Simulation summary

HfZrTiTe3S3 (space group P1) by r2SCAN+rVV10 (remark: doubtful: it includes the strain energy of another functional's geometry) -> energy of mixing from HfZrTiS6 and HfZrTiTe6 in the P312 structure 16.03 meV/atom